MnP-type PdSi [Pnma], C substituting for Si, 1 in 16
functional: PBE
unit-cell edge length a: 5.671 Å
lattice parameter b: 3.354 Å
cell length c: 6.387 Å
mean dopant-site bond length (CN = 8): 2.623 Å
volume change per atom: 0.912 %